DFT results

Formula	Symmetry	Case	Theory	Result
Li7Pb2	Cmmm	-	GGA-PBEsol	DOS within ~0.4 eV of E_F 0.196 states/eV per atom
RuPd3	P6_3/mmc	neutral B in an interstitial position, 24-atom host supercell	GGA-PBEsol	DOS within ~0.4 eV of E_F 1.381 states/eV per atom; spin polarization P close to the Fermi level -0.96 %; net spin magnetization integrated over the cell 7.094 Bohr magnetons
TaNb3CN3	Pmm2	-	LDA	DOS within ~0.4 eV of E_F 0.338 states/eV per atom
BiSn5Cu3Au3	P3m1	Ag atom occupying an Au lattice site (site 2 of 3), 16.7% Ag substitution	rSCAN	DOS within ~0.4 eV of E_F 0.357 states/eV per atom
ReSnS3Se	P3m1	-	PBE+D3(BJ)	DOS within ~0.4 eV of E_F 0.453 states/eV per atom
B20 NiSi	P2_13	-	LDA (VWN)	DOS within ~0.4 eV of E_F 0.354 states/eV per atom
YTiSi	P4/nmm	Al substituting for Si, 25% Al	GGA-PBE	DOS within ~0.4 eV of E_F 1.153 states/eV per atom
ordered Nb0.5Ta0.5MoS4	P-6m2	-	PW91	DOS within ~0.4 eV of E_F 0.347 states/eV per atom